{"formula": "SiAsS", "sg": "P-1", "xc": "LDA", "remark": "doubtful: it relaxed to a cell whose proportions differ from the given one's by over 8%", "lowest optical phonon at the zone centre (negative if imaginary) [cm⁻¹]": 109.0}